{"formula": "Ca(OH)F", "sg": "Pmn21", "xc": "r2SCAN meta-GGA", "electron effective mass along the a axis [m0]": 0.53, "electron effective mass along [001] [m0]": 0.54, "me*[010] [m0]": 0.56}
{"formula": "Zr3P2", "sg": "Pnma", "xc": "r2SCAN meta-GGA", "unscreened free-carrier plasma energy ħω_p [eV]": 2.25, "minimum principal-axis bare plasma energy ħω_p,min [eV]": 1.88, "lowest plasmon energy ħω_pl [eV]": 18.56, "solar energy absorption of an opaque layer [%]": 47, "light transmittance τv of a 10 nm layer [%]": 30, "hyperbolic bandwidth [eV]": 0.00}